Calculated properties

With revTPSS, we obtain for the InSb (110) surface (t<sub>film</sub> = 9.3 Å) (remark: doubtful: it includes the strain energy of another functional's geometry) a surface energy of 0.37 J/m².